crystal & symmetry & system & functional & remark & result \\
\hline
Heusler SnAg2Li & Fm-3m, no. 225 & (110)-oriented surface, 6.9 Å thick film & PBEsol & - & average nearest-neighbor distance 2.744 angstrom; separation of the film's two opposite outermost atomic planes 5.020 angstrom; minimum distance between any two atoms 2.664 angstrom \\
niobium disulphide (NbS2) & P42/mnm, no. 136 & (100)-oriented surface, 9.0 Å thick film & LDA & - & N(E) within ~0.2 eV of E_F 0.871 states/eV per atom \\
AgSi4 & Fmmm, no. 69 & - & PBEsol & - & ΔE_f 0.3 eV per atom \\
WTiSi2 & Pmm2 & neutral W vacancy, 32-atom cell & PBE & - & N(E) within ~0.4 eV of E_F 0.511 states/eV per atom \\
Hf3NbN4 & Pm-3m & O substituting for N (next to 6 Hf), 1 in 16 & PBE & doubtful: it includes the strain energy of another functional's geometry & energy of substitution -0.8 eV \\
3C-silicon carbide & - & Sb_Si, 1 in every 27 substituted & PBE & doubtful: it includes the strain energy of another functional's geometry & energy of substitution 3.9 eV \\
ordered In0.8Al0.2Sb & Imm2, no. 44 & (100)-oriented surface, 4.6 Å thick film & PBE & doubtful: it includes the strain energy of another functional's geometry & surface energy per unit area 0.3 J m-2 \\
indium bismuthide (InBi) & P4/nmm, no. 129 & (100)-oriented surface, 9.7 Å thick film & PBEsol & - & surface energy per unit area 0.5 J m-2 \\